{"compound": "CuAgS4O10", "space_group": "P-1, No. 2", "method": "r2SCAN+D3(BJ)", "remark": "doubtful: it relaxed to a cell whose proportions differ from the given one's by over 8%", "arithmetic mean of the Voigt and Reuss shear moduli [GPa]": 4.76, "Young's modulus (Voigt–Reuss–Hill average) [GPa]": 13.05, "isotropic Poisson ratio (VRH)": 0.369}
{"compound": "In5GaAs3P3", "space_group": "P3m1, No. 156", "method": "PET-MAD-S 1.6 (machine-learned potential)", "arithmetic mean of the Voigt and Reuss shear moduli [GPa]": 29.20, "Young's modulus (Voigt–Reuss–Hill average) [GPa]": 75.52, "elastic stiffness c11 [GPa]": 104.8, "elastic stiffness c12 [GPa]": 41.50, "elastic stiffness c13 [GPa]": 34.63, "elastic stiffness c33 [GPa]": 117.1}
{"compound": "Tl2BiAsTe4", "space_group": "P2/m", "method": "PBEsol", "arithmetic mean of the Voigt and Reuss shear moduli [GPa]": 21.45, "Young's modulus (Voigt–Reuss–Hill average) [GPa]": 53.95, "isotropic Poisson ratio (VRH)": 0.258, "longitudinal wave speed cL in a polycrystal [km/s]": 2.888, "speed of sound (shear waves, polycrystal) [km/s]": 1.650, "Debye characteristic temperature from elastic data [K]": 172.5}
{"compound": "LaAlBr6", "space_group": "Fm-3m, No. 225", "method": "AM05", "arithmetic mean of the Voigt and Reuss shear moduli [GPa]": 13.37, "Young's modulus (Voigt–Reuss–Hill average) [GPa]": 35.23, "elastic stiffness c11 [GPa]": 79.39, "elastic stiffness c12 [GPa]": 8.48, "elastic stiffness c44 [GPa]": 5.99}